## IrP2 (space group P21/c)
rev-vdW-DF2 results
maximum phonon frequency without non-analytical term correction (NAC): 508 cm^-1
ZPE: 0.055 eV atom⁻¹
vibrational entropy S_vib(298 K), per mol f.u.: 63.0 J/(mol K)

## TiP2 (space group Pnma)
rev-vdW-DF2 results
maximum phonon frequency without non-analytical term correction (NAC): 417 cm^-1
ZPE: 0.051 eV atom⁻¹
vibrational entropy S_vib(298 K), per mol f.u.: 62.3 J/(mol K)

## α-Zr (space group P63/mmc)
rev-vdW-DF2 results
maximum phonon frequency without non-analytical term correction (NAC): 201 cm^-1
ZPE: 0.023 eV atom⁻¹
vibrational entropy S_vib(298 K), per mol f.u.: 39.3 J/(mol K)

## Mo3P (space group I-42m)
rev-vdW-DF2 results
maximum phonon frequency without non-analytical term correction (NAC): 425 cm^-1
ZPE: 0.040 eV atom⁻¹
vibrational entropy S_vib(298 K), per mol f.u.: 111.2 J/(mol K)